DFT results

RuAl (ruthenium aluminide) in Pm3̄m, cubic, vacancy-assisted Zr migration, starting from Zr on Ru's site and a vacancy of Ru, whose lowest pair has Zr moved to Al's site
functional: DFT-r2SCAN
remark: not checked against measurements; an upper bound; activation energies built on it missed their lab check
migration energy for three-dimensional diffusion: 2.52 eV
E_saddle,max (solute hops) − E_min (solute–vacancy pair): 1.69 eV

free-standing slab model of the (100) surface of polar orthorhombic Pmn2_1 HfO₂ containing 8 cation layers, indexed on a 3.4 × 5.1 × 3.8 Å cell, with 2 H2O taken up on each face per 39 Å² cell
functional: r²SCAN+rVV10
remark: not checked against measurements; sensitive to the arrangement of H
absolute vacuum-level difference between the two surfaces: 0.01 eV
ionization potential change ΔI compared with the bare slab (bulk valence band top to vacuum level, both faces averaged): 1.17 eV

the reaction SiCl2N(C(CH3)(NCH3))(CH3)* → SiClN(C(CH3)(NCH3))(CH3)* + Cl* on Ni/Si-terminated NiSi(010) (axes b < a < c)
functional: r²SCAN+rVV10//rev-vdW-DF2
remark: not checked against measurements
energy of reaction with all species adsorbed separately: -0.49 eV

α-cristobalite SiO₂(101) with a single-silanol density of 4.9 nm⁻², reaction O-Al(NMe2)2* + H2O → O-Al(NMe2)(OH)* + HNMe2 (co-reactant's ligand exchange; following O-H* + Al(NMe2)3 → O-Al(NMe2)2* + HNMe2; the grafted Al is bonded to one O and one OH of the surface), 1.63 nm² cell
functional: r²SCAN+rVV10
remark: not checked against measurements
reaction energy from separated reactants to separated products at the most favorable site found: -0.61 eV
reaction energy from isolated reactants to adsorbed products (before desorption): -1.81 eV

dissociation of adsorbed CHCHCCHCH into adsorbed CHCHCCHC and H on Rh(100)
functional: r²SCAN+rVV10//rev-vdW-DF2
remark: the same calculation in rev-vdW-DF2 missed its lab check
forward activation barrier from the adsorbed reactant: 0.96 eV

antipolar orthorhombic (Pbca) ZrO2 with S on 6.25% of the anion sites, stress-free, Zr32O60S4 cell
functional: r²SCAN+rVV10
effective CN of Zr: 6.5
average bond length of Zr: 2.162 Å
effective CN of O: 3.4
average bond length of O: 2.154 Å
effective CN of S: 4.0
average bond length of S: 2.564 Å

splitting of Si(OSiH₃)₃-OSiH₃ (model cluster for SiO₂) at its Si–O bond by the OH⁻ anion together with the N(CH₃)₄⁺ cation in aqueous medium, 3 further explicit waters, etchant at 1 mol/L, its parts already together, associative path
functional: r²SCAN-D4/SMD//B3LYP-D4
remark: this method missed its lab check
G_rel of the reactant complex (RC) at 25 °C, with the infinitely separated reactants set to zero: 33.0 kJ mol⁻¹
activation free energy from the separated reactants to the first transition state (Si–O bond formation) at 25 °C: 51.2 kJ mol⁻¹
ΔG(separated reactants → intermediate adduct) at 25 °C: 2.6 kJ mol⁻¹
relative free energy of TS2 at 25 °C (Si-O cleavage, separated reactants taken as zero): 29.6 kJ mol⁻¹
ΔGPC relative to isolated reactants (T = 25 °C): -19.2 kJ mol⁻¹

protonolysis reaction Ga(CH₃)₂(OH)(g) + H₂O(g) → Ga(CH₃)(OH)₂(g) + CH₄(g)
functional: PW6B95-D3(BJ)//ωB97X-D3(BJ)
298 K reaction enthalpy: -78.2 kJ mol⁻¹

HfZrO₄ (HZO) in Pc, monoclinic, W_Hf–Al_Zr pair, polar orthorhombic phase, Hf and Zr in alternate (001) planes, charge +2, spin 1/2, about C1 symmetry, nucleus: O with 1 Al at 1.93 Å, 1 Hf at 2.28 Å and 1 Zr at 2.53 Å, with the most spin
functional: r²SCAN on HSE06 geometries
electric quadrupole interaction constant eQV_zz/h of O-17: -11.2 MHz
Voronoi spin population of the atom: 0.703 electrons

reaction Ru(PhEt)(chd)* → Ru(cyclo[CH2CHCHCHCHCH])(PhEt)* + H* on Ru(10-15) precovered with 5.9 CO per nm², 1.69 nm² cell, PhEt: ethylbenzene, chd: 1,3-cyclohexadiene
functional: harmonic transition-state theory on optB88-vdW//rev-vdW-DF2
remark: the same calculation in rev-vdW-DF2 missed its lab check on clean surfaces' barriers; may be too fast, as any rise to the separated fragments isn't counted
decadic logarithm of the reactive sticking coefficient at 300 °C in the absence of blocking by the layer: 0.0

interstitial H in the Si₂N₂O/Si(001) interface region, 4.5 Å into the amorphous Si2N2O from interface 2, bonded to 1 N at charge +1, bonded to 1 N at charge -1
functional: HISS
remark: one site in one model; one charge is only metastable; its depth differs with its charge; the same calculation in HSE06 missed its lab check
defect level (+1/0) above EV of silicon: 4.29 eV

reaction MoCp(CO)2(NO)* + H* → Mo(CO)2(NO)* + CpH* on Mo(111)
functional: rev-vdW-DF2
remark: this method missed its lab check; an adsorbate's ring lies on the surface, and has nearly left its metal; the saddle is only one stage's, and another may be higher; DFT didn't follow the whole path
energy barrier measured from the isolated adsorbed reactants: 1.47 eV